Calculated properties

formula; symmetry; functional; isotropic Eliashberg Tc [K]; lab value
LaInSn2; P4/mmm; isotropic Eliashberg theory in PBEsol; 0.8; -
YScTeSe; R3m; isotropic Eliashberg theory in PBEsol; 0.1; -
SrHg2In2; I4/mmm; isotropic Eliashberg theory in r²SCAN; 1.0; -
Li2Al; Cmcm; isotropic Eliashberg theory in PBEsol; 0.0; -
ThRhSi; P63/mmc; isotropic Eliashberg theory in PBEsol; 12.9; -
BaAl2Ge2; I4/mmm; isotropic Eliashberg theory in PBEsol; 0.0; -
RuIrBe2; Fm-3m; isotropic Eliashberg theory in PBEsol; 4.1; -
LiScIrAl; F-43m; isotropic Eliashberg theory in PBEsol; 0.4; -
Nb2MoSi2; P4/mbm; isotropic Eliashberg theory in r²SCAN; 2.3; -
CuTiS2; R3m; isotropic Eliashberg theory in PBEsol; 3.1; -
HfTiMo; P3m1; isotropic Eliashberg theory in PBEsol; 4.8; -
SrPt3P; P4mm; isotropic Eliashberg theory in PBEsol; 5.3; SrPt3P (P4/nmm): superconducting temperature = 8.5 K (single crystal, electrical resistivity)
SrMo2N2; R-3m; isotropic Eliashberg theory in PBEsol; 9.5; -
Nb2CSe2; P-3m1; isotropic Eliashberg theory in r²SCAN; 0.3; -
Li3MgSi2; R3m; isotropic Eliashberg theory in PBEsol; 0.0; -
TaNb2MoCo2; Fmm2; isotropic Eliashberg theory in PBEsol; 1.5; -
Li2CuSi2; I41/amd; isotropic Eliashberg theory in PBEsol; 0.0; -
Zr2MoPd; P4/mmm; isotropic Eliashberg theory in PBEsol; 0.4; -
PdAlO2; R-3m; isotropic Eliashberg theory in PBEsol; 0.0; -
LaTh2; Immm; isotropic Eliashberg theory in PBEsol; 4.7; -
Li3Ga4; P-4m2; isotropic Eliashberg theory in PBEsol; 0.0; -
TaNbB4; P6/mmm; isotropic Eliashberg theory in PBEsol; 9.4; -
Sc3PbC; Pm-3m; isotropic Eliashberg theory in PBEsol; 0.0; -
La2Pd2Pb; P4/mbm; isotropic Eliashberg theory in r²SCAN; 0.3; -
Ti2AlSb3; P-4m2; isotropic Eliashberg theory in PBEsol; 0.0; -
CaLa3P2Se2; R-3m; isotropic Eliashberg theory in PBEsol; 0.0; -
AcCuO3; Pm-3m; isotropic Eliashberg theory in PBEsol; 0.0; -
Mo5Re3; P-4m2; isotropic Eliashberg theory in PBEsol; 16.0; -
YTh2; I4/mmm; isotropic Eliashberg theory in PBEsol; 1.8; -
SrTl2; P63/mmc; isotropic Eliashberg theory in r²SCAN; 0.0; -
RhCdSb; F-43m; isotropic Eliashberg theory in PBEsol; 2.4; -
NaSrAu4; Imm2; isotropic Eliashberg theory in PBEsol; 0.0; -